[PBEsol ΔSCF on r2SCAN geometries] monoclinic HfO2 (P21/c), C on O's site next to Sn on Hf's site, charge +2, on the O site with 3 Hf at 2.04 to 2.14 Å, atom: C with 3 O at 1.40 to 1.45 Å, 1 Sn at 2.09 Å and 1 Hf at 2.72 Å, part of the defect (remark: such values missed their lab check): C 1s core-level binding energy shift relative to interstitial C in charge state +4 = -3.42 eV
[PBEsol ΔSCF on r2SCAN+rVV10 geometries] SiO2(101) (α-cristobalite, single SiOH: 4.9 nm⁻²), C atom (in C6H18N3Zr; bonded to 2 H, N and C; one of 2 alike) of the adsorbed product of the step O-Zr(NEtMe)3* + NH3 → O-Zr(NH2)(NEtMe)2* + HNEtMe (earlier: Zr(NEtMe)4 binds at O-H and loses NEtMe as HNEtMe), coverage 0.61 per nm² (remark: not checked against measurements; the product may have lower forms): C 1s XPS binding-energy shift from gaseous TEMAZ C bonded to 2 H, N and C = -0.10 eV
[r2SCAN ΔSCF on r2SCAN+rVV10 geometries] bare β-Si3N4(0001), C atom (bonded to 3 H and C; one of 2 alike) of intact adsorbed AlMe2(OiPr), coverage 0.67 per nm² (remark: not checked against measurements; the surface is metastable, as it has a lower form; at best metastable, as a reacted form is lower): ΔE_B(C 1s) vs. C bonded to 3 H and C in AlMe2(OiPr)(g) = 0.77 eV, initial-state part of the C 1s shift (relative to C bonded to 3 H and C in gaseous AlMe2(OiPr)) = 1.73 eV, screening (final-state) part of the C 1s binding-energy shift vs. C bonded to 3 H and C in gas-phase dimethylaluminum isopropoxide = -0.96 eV
[PBEsol ΔSCF on r2SCAN+rVV10 geometries] bare alpha-Al2O3 (1-102), C atom (bonded to 3 H and C; one of 2 alike) of intact adsorbed acetylacetone (enol), coverage 0.82 per nm² (remark: not checked against measurements; at best metastable, as a reacted form is lower): C 1s BE shift relative to the free Hacac molecule (C bonded to 3 H and C), 2-atom average = 0.22 eV
[RPBE ΔSCF on r2SCAN+rVV10 geometries] Ru(0001) (clean surface), C atom (bonded to 3 H and C; one of 4 alike) of intact adsorbed SiH2(NEt2)2, coverage 0.63 per nm² (remark: not checked against measurements; at best metastable, as a reacted form is lower): core-level C 1s binding-energy shift (relative to C bonded to 3 H and C in gaseous SiH2(NEt2)2, after adding the adsorbate-free surface's work function) = -1.10 eV